Simulation summary

VASP (PBE, half hole) run on HO–Si(NH)–NH–Si–OCH3 dimers at −1% strain finished: O 1s chemical shift = 0.06 eV, Si 2p CLS (right atom) = 1.67 eV
VASP (PBE, initial state) run on H3CO–Si–CH2–Si–NH2 surface dimer under −1% strain finished: O 1s chemical shift = 0.23 eV, Si 2p CLS (right atom) = 0.04 eV
r2SCAN ΔSCF with a full core hole run on +1%-strained surface with HO–Si(O)(O)–Si–NH2 dimers finished: O 1s chemical shift = 0.73 eV, ΔEB(Si 2p) of the left atom = 2.59 eV, Si 2p CLS (right atom) = 0.79 eV
r2SCAN ΔSCF with a full core hole run on surface with Br-Si-O-Si(O)-H dimer units finished: O 1s chemical shift = -0.61 eV, ΔEB(Si 2p) of the left atom = 1.67 eV
Quantum ESPRESSO (PBE, equivalent core) run on Cl–Si–O–Si–H dimers finished: O 1s chemical shift = -0.69 eV, ΔEB(Si 2p) of the left atom = 1.78 eV
VASP (PBE, initial state) run on F–Si(O)–Si(O)–H dimers at −1% strain finished: O 1s chemical shift = -0.35 eV, ΔEB(Si 2p) of the left atom = 0.74 eV
VASP (PBE, half hole) run on H3CO–Si(O)(O)–O–Si–CCH surface dimer at +1% strain finished: O 1s chemical shift = 0.60 eV, Si 2p CLS (right atom) = 1.43 eV
VASP (PBE, half hole) run on H3CO–Si–NH–Si–OCH3 surface dimer under −1% strain finished: O 1s chemical shift = -0.01 eV, Si 2p CLS (right atom) = 1.36 eV
VASP (PBE, half hole) run on HO–Si(NH)(O)–O–Si–SH surface dimer at +0.5% strain finished: O 1s chemical shift = 0.48 eV, Si 2p CLS (right atom) = 1.58 eV
VASP (PBE, half hole) run on H–Si(O)(O)–S–Si–OH dimers at +0.5% strain finished: O 1s chemical shift = 0.15 eV, Si 2p CLS (right atom) = 1.46 eV
r2SCAN ΔSCF with a full core hole run on HO–Si–Si(O)–SH dimers at +0.5% strain finished: O 1s chemical shift = -0.07 eV, Si 2p CLS (right atom) = 1.04 eV
VASP (PBE, half hole) run on H3CO–Si–O–Si–Cl dimers finished: O 1s chemical shift = -0.27 eV, Si 2p CLS (right atom) = 1.70 eV
VASP (PBE, half hole) run on HO–Si(O)–O–Si–OH surface dimer at +1% strain finished: O 1s chemical shift = 0.47 eV, ΔEB(Si 2p) of the left atom = 1.94 eV, Si 2p CLS (right atom) = 1.60 eV
VASP (PBE, half hole) run on H3CO–Si(O)(O)–Si–CH3 dimers at +2% strain finished: O 1s chemical shift = 0.52 eV, ΔEB(Si 2p) of the left atom = 2.63 eV
r2SCAN ΔSCF with a full core hole run on +2%-strained surface with Br-Si-O-Si(NH)(O)-Br dimer units finished: O 1s chemical shift = -0.59 eV, Si 2p CLS (right atom) = 2.94 eV
VASP (PBE, half hole) run on H2N-Si-O-Si(CH2)-NH2 dimer structure at a strain of +2% finished: O 1s chemical shift = -0.85 eV, Si 2p CLS (right atom) = 1.37 eV
Quantum ESPRESSO (PBE, equivalent core) run on F–Si–CH2–Si(O)(O)–F dimer under +1% strain finished: O 1s chemical shift = -0.36 eV, Si 2p CLS (right atom) = 3.75 eV
r2SCAN ΔSCF with a full core hole run on NC–Si–NH–Si(NH)(O)–F dimers at −0.4% strain finished: O 1s chemical shift = -0.74 eV, Si 2p CLS (right atom) = 2.83 eV
VASP (PBE, initial state) run on H3C–Si–Si–OH dimers at −2% strain finished: O 1s chemical shift = 0.30 eV, ΔEB(Si 2p) of the left atom = 0.04 eV
Quantum ESPRESSO (PBE, equivalent core) run on H2N–Si–S–Si(O)–OCH3 dimers at −1% strain finished: O 1s chemical shift = 0.47 eV, ΔEB(Si 2p) of the left atom = 1.16 eV, Si 2p CLS (right atom) = 2.03 eV
VASP (PBE, half hole) run on F-Si-CH2-Si(O)-NH2 dimer structure at a strain of −1% finished: O 1s chemical shift = -1.48 eV, N 1s chemical shift = 0.17 eV, ΔEB(Si 2p) of the left atom = 1.46 eV, Si 2p CLS (right atom) = 1.31 eV
VASP (PBE, half hole) run on H3C–Si–Si(O)–Br surface dimer under +1.5% strain finished: O 1s chemical shift = -1.64 eV, ΔEB(Si 2p) of the left atom = 0.07 eV
r2SCAN ΔSCF with a full core hole run on H3CO-Si-O-Si(CH2)-NH2 dimer structure at a strain of +2% finished: O 1s chemical shift = 0.15 eV, Si 2p CLS (right atom) = 1.47 eV